## the reaction CCHC* → CHC* + C* on Ru(0001) precovered with 3.9 O per nm², 1.02 nm² cell
rev-vdW-DF2 results
remark: not checked against measurements
reaction energy with each species adsorbed separately: 0.49 eV

## reaction TiCpCl3* + H* → TiCl3* + CpH* on Al-terminated γ-TiAl(110)
optB88-vdW//rev-vdW-DF2 results
remark: this method puts whole depositions too far uphill
reaction energy with each species adsorbed separately: 0.34 eV